| Formula | Space group | System | Method | Remark | Result |
|---|---|---|---|---|---|
| reduced-density amorphous InGaZnO4 (ρ = 5.24 g cm⁻³) | - | 24 Zn atoms, quenched structure 8, no defects | r²SCAN | not checked against measurements; a learned potential made the glass | one-sigma scatter of initial-state 1s BE shifts among Zn atoms 0.20 eV; initial-state min(E_B) − ⟨E_B⟩ for Zn 1s -0.42 eV; most positive initial-state Zn 1s chemical shift from the average binding energy of these zinc atoms 0.66 eV |
| gas-phase dissociative electron attachment e⁻ + In(EtCp)Me → InMe + EtCp⁻ | - | - | r2SCAN-D4//ωB97X-D3(BJ) | not checked against measurements | 0 K thermochemical limit for the reaction -0.38 eV |
| otherwise H-covered Si(001)-2×1 | - | reaction BH2* + H* → BH* + H2(g) (elimination from an adsorbed fragment; the group's H leaves with the other site's H) at neighbouring atoms of two dimers in one row (Ge-BH2 and Ge-H), 2.36 nm² cell | r2SCAN+rVV10 | not checked against measurements; a lower path may exist; other bonds change too; the path's product lies well above the lowest; the surface rearranged as it relaxed | E_a,rev (from adsorbed products) 0.90 eV |
| the reaction CH2NH2* → CH2NH* + H* on Ru(10-15) | - | - | rev-vdW-DF2 | - | stretched N-H bond length in the TS geometry (bond breaking) 1.51 Å; transition-state imaginary-mode wavenumber with immobile slab atoms, sign dropped 1133 cm-1; q_Bader(ads) at the TS -0.35 e; ZPVE correction to the forward barrier height -0.26 eV |
| Σ19 [1-10](116) symmetric tilt boundary in CsCl-type NiAl | - | - | r²SCAN | - | largest interstitial site radius, taken to the nearest atomic centre rather than the atom's surface 2.00 Å |
| Ge (germanium) | - | Mn_Ge, net magnetization 3 μB (q = 0), 4 μB (q = -1) | r²SCAN | may be a broken-symmetry spin state; depends on the cell's size; such values missed their lab check | relaxation energy in charge state 0, from the equilibrium geometry of charge state -1 0.03 eV; Huang-Rhys parameter for charge state 0, from the relaxed geometry of charge state -1 3.2; ħΩ (charge 0, 0/-1 configuration coordinate) 9 meV; relaxation energy in charge state -1, from the equilibrium geometry of charge state 0 0.03 eV; Huang-Rhys parameter for charge state -1, from the relaxed geometry of charge state 0 3.1; ħΩ (charge -1, 0/-1 configuration coordinate) 10 meV |
| amorphous InGaZnO_x (In/Ga/Zn molar ratio 4/2/3) | - | O atom (bonded to 3 In; 3.46 Å from the defect) at interstitial H (charge +1; as a hydroxyl; nearest metals Zn at 2.3 Å, Zn at 2.4 Å, In at 2.7 Å, In at 2.8 Å and Ga at 2.9 Å) | r²SCAN | not checked against measurements; a learned potential made the glass; the structure isn't a minimum in HSE06; includes a lasting rearrangement of the glass; without the cell's charged background, about 0.2 eV higher per unit of positive charge; with the core hole its sign may differ | initial-state contribution to the O 1s binding energy shift from the average over O atoms in the defect-free film 0.01 eV; initial-state O 1s core-level binding energy shift relative to the same atom in the defect-free structure 0.09 eV |
| AlNi2Ta | Fm-3m | (111)-oriented single crystal, current direction [10-1], completely diffuse boundary scattering at the surfaces | RPBE + a Boltzmann size-effect model | not checked against measurements; its bulk resistivity comes from a calculation that missed its lab check; the lattice has imaginary phonons at 295 K in one or more functionals | film resistivity ρ at t = 5 nm, T = 295 K 77.1 μΩ cm; film resistivity ρ at t = 10 nm, T = 295 K 69.0 μΩ cm; film resistivity ρ at t = 20 nm, T = 295 K 65.3 μΩ cm |
| a-SiO2 with an OH site density of 4.1 sites/nm² | - | tetrakis(dimethylamido)hafnium adsorbed on a full inhibitor layer of methanesulfonic acid (bound by MeSO3H + OH* → CH3SO3* + H2O; 3.4 per nm²), cell footprint 1.45 nm², gas pressure set to 10 Pa | transition-state theory on optB88-vdW//r2SCAN+rVV10 | not checked against measurements; one patch of a glass that a learned potential made; the adsorbed precursor has a lower state, perhaps behind a barrier; the slab has a lower form; with estimated vibrations | log10 θ_eq of the intact molecule at 250 °C, neglecting reactions -8.5 |
| wurtzite Al0.75Sc0.25N doped with Hf (6.25% of cation sites), charge-compensated by cation vacancies (2.08% of cation sites) | - | (0001) epitaxial film, +1% biaxial strain, alloy modeled by one Al32Sc12Hf3N48 SQS | r2SCAN+rVV10 | not checked against measurements | longitudinal bulk acoustic wave velocity along the c axis, open circuit 8.20 km/s |
| Hf2Ni2Sn | P4_2/mnm | after r2SCAN structural relaxation | LAK | - | mean Fermi velocity v_F 3.26 ×10⁵ m/s |
| B19 Mg0.5Cd0.5 | - | r²SCAN geometry, b < a < c setting | HSE06 | - | (ρ₀λ)_a, constant mean free path 12.9 ×10⁻¹⁶ Ω m²; ρ₀λ product along b (constant mean free path approximation) 11.4 ×10⁻¹⁶ Ω m²; ρ₀λ product along c (constant mean free path approximation) 15.5 ×10⁻¹⁶ Ω m²; resistivity-mean free path product ρλ in the constant-λ approximation (from the orientationally averaged conductivity) 13.0 ×10⁻¹⁶ Ω m² |